Q: What does DFT-PBE give for BaPr2MnS5 (space group I4/mcm)?
A: The ΔH$_f$ is -2.05 eV/atom.

Task: estimate the DFT-PBEsol result for monoclinic GaAl$_2$Au$_3$Te$_6$ (space group No. 8).
Answer: unit-cell edge length a 7.715 Å, unit-cell edge length b 13.38 Å, c-axis length 7.481 Å, volumetric mass density 6.782 g/cc, average distance from each atom to its closest neighbor 2.639 Å and β (conventional cell) 110.1 deg

Task: estimate the DFT-PBEsol result for cuprite (copper(I) oxide) (+3% uniaxial strain along [111], other dimensions held).
Answer: lowest optical phonon frequency at Γ (imaginary shown as negative) 65.27 cm⁻¹

Task: estimate the MACE-MPA-0+D3(BJ) (machine-learned potential) result for Mo4S7Se (space group P3m1) (at 3 GPa).
Answer: V/N 17.4 Å³/atom

Task: estimate the BLYP result for h-BN (space group P63/mmc) (-1% biaxial strain in the (0001) plane) (remark: doubtful).
Answer: hole eff. mass (directional harmonic avg.) 1.148 m₀

Q: What does DFT-PBEsol give for orthorhombic Ti$_2$PbSrO$_6$ (space group No. 25) (+1.5% shear strain between [001] and [100])?
A: The strain energy is 0.580 meV per atom and the shear stress is 1.053 GPa.

Task: estimate the PBE+U result for orthorhombic Gd$_2$LiGe$_2$Si (space group No. 58).
Answer: V/N 21.0 Å³/atom

Q: What does revPBE give for orthorhombic AlIn$_2$N$_3$ (space group No. 44)?
A: The calculated min. direct gap is 0.625 eV.

Q: What does RPBE give for Pd2Ge (space group P63/mmc)?
A: The average DOS within approximately ±0.2 eV of the Fermi level is 0.555 states/eV per atom.

Q: What does DFT-PBEsol give for rhombohedral SnHfCs$_4$Cl$_{12}$ (space group No. 166) (-3% biaxial strain in the (10-10) plane)?
A: The strain energy is 4.853 meV per atom and the mean in-plane normal stress in the tension-positive convention is -0.813 GPa.

Task: estimate the rev-vdW-DF2 result for orthorhombic AlB$_2$N$_3$ (space group No. 42).
Answer: average electron effective mass 0.50 m₀

Task: estimate the DFT-PBEsol result for tetragonal ZrHfPb$_2$O$_6$ (space group No. 123) (at 3 GPa).
Answer: V/N 13.8 Å³/atom